Sr3GeO5 [P-43m] by r²SCAN shifted to the HSE06 gap → long-wavelength refractive index 1.76, electronic dielectric constant 3.11, RI at 589 nm 1.79, ν_d 38, direct absorption onset at α = 1 μm⁻¹ 3.91 eV, theoretical onset–gap separation (E_onset − E_gap) 0.07 eV
MnSn(PO4)2 [P21/m] by r²SCAN+U shifted to the HSE06 gap → long-wavelength refractive index 1.70, electronic dielectric constant 2.89, RI at 589 nm 1.72, birefringence in the long-wavelength limit 0.017, refractive-index anisotropy at 589 nm 0.017, ν_d 46
Li2CePuCl8 [P2/m] by r²SCAN+U shifted to the HSE06 gap → long-wavelength refractive index 1.68, electronic dielectric constant 2.83, RI at 589 nm 1.70, birefringence in the long-wavelength limit 0.065, refractive-index anisotropy at 589 nm 0.070, ν_d 49
Tl3PaV2Se6 [C2/m] by r²SCAN+rVV10 shifted to the HSE06 gap → long-wavelength refractive index 3.08, electronic dielectric constant 9.48, RI at 589 nm 3.62, birefringence in the long-wavelength limit 0.018, refractive-index anisotropy at 589 nm 0.484, direct absorption onset at α = 1 μm⁻¹ 1.55 eV
HfHg3Se2F6 [P-3m1] by r²SCAN shifted to the HSE06 gap → long-wavelength refractive index 2.03, electronic dielectric constant 4.10, RI at 589 nm 2.10, birefringence in the long-wavelength limit 0.094, refractive-index anisotropy at 589 nm 0.106, ν_d 20
U3CaRa4O12 [C2/m] by r²SCAN+U shifted to the HSE06 gap → long-wavelength refractive index 2.05, electronic dielectric constant 4.20, RI at 589 nm 2.36, birefringence in the long-wavelength limit 0.065, refractive-index anisotropy at 589 nm 0.485, direct absorption onset at α = 1 μm⁻¹ 2.05 eV
Re2Rb3NCl10 [I4/mmm] by r²SCAN+rVV10 shifted to the HSE06 gap → long-wavelength refractive index 1.96, electronic dielectric constant 3.85, RI at 589 nm 2.09, birefringence in the long-wavelength limit 0.197, refractive-index anisotropy at 589 nm 0.284, direct absorption onset at α = 1 μm⁻¹ 2.38 eV
ThTl2Li2S4 [C2/m] by r²SCAN shifted to the HSE06 gap → long-wavelength refractive index 2.52, electronic dielectric constant 6.33, RI at 589 nm 2.72, birefringence in the long-wavelength limit 0.107, refractive-index anisotropy at 589 nm 0.152, ν_d 9.5
C12H19NO4 [P21] by r²SCAN+rVV10 shifted to the HSE06 gap → long-wavelength refractive index 1.66, electronic dielectric constant 2.76, RI at 589 nm 1.69, birefringence in the long-wavelength limit 0.136, refractive-index anisotropy at 589 nm 0.152, ν_d 36
C9H17CoN6 [P-1] by r²SCAN+rVV10 shifted to the HSE06 gap → long-wavelength refractive index 1.64, electronic dielectric constant 2.69, RI at 589 nm 1.66, birefringence in the long-wavelength limit 0.093, refractive-index anisotropy at 589 nm 0.096, ν_d 52
RhNiSr2O6 [I4/m] by r²SCAN+U shifted to the HSE06 gap → long-wavelength refractive index 3.12, electronic dielectric constant 9.77, RI at 589 nm 3.35, birefringence in the long-wavelength limit 0.023, refractive-index anisotropy at 589 nm 0.421, direct absorption onset at α = 1 μm⁻¹ 1.35 eV
CdHg2F6 [P42/mnm] by r²SCAN shifted to the HSE06 gap → long-wavelength refractive index 1.65, electronic dielectric constant 2.72, RI at 589 nm 1.68, birefringence in the long-wavelength limit 0.027, refractive-index anisotropy at 589 nm 0.026, ν_d 30
Cs2KCmCl6 [Fm-3m] by r²SCAN+rVV10 shifted to the HSE06 gap → long-wavelength refractive index 1.63, electronic dielectric constant 2.65, RI at 589 nm 1.65, ν_d 47, direct absorption onset at α = 1 μm⁻¹ 6.26 eV, theoretical onset–gap separation (E_onset − E_gap) 0.15 eV
NdEr3S6 [P21/m] by r²SCAN shifted to the HSE06 gap → long-wavelength refractive index 2.50, electronic dielectric constant 6.23, RI at 589 nm 2.67, birefringence in the long-wavelength limit 0.024, refractive-index anisotropy at 589 nm 0.036, direct absorption onset at α = 1 μm⁻¹ 2.47 eV
MnAg2LiCl6 [P1] by r²SCAN+U shifted to the HSE06 gap → long-wavelength refractive index 2.40, electronic dielectric constant 5.75, RI at 589 nm 1.39, birefringence in the long-wavelength limit 0.789, refractive-index anisotropy at 589 nm 0.726, direct absorption onset at α = 1 μm⁻¹ 0.96 eV
AgRbH2Cl4 [I222] by r²SCAN+rVV10 shifted to the HSE06 gap → long-wavelength refractive index 1.70, electronic dielectric constant 2.90, RI at 589 nm 1.73, birefringence in the long-wavelength limit 0.135, refractive-index anisotropy at 589 nm 0.143, ν_d 43